Computed values

When GaSbCl6 (#14) is calculated with r²SCAN, the principal EFG component Vzz at Ga is -5.19 10²¹ V/m², the EFG asymmetry parameter η at Ga is 0.42, the ⁶⁹Ga nuclear quadrupole resonance frequency is 11.04 MHz and the CQ(⁶⁹Ga) is 21.46 MHz.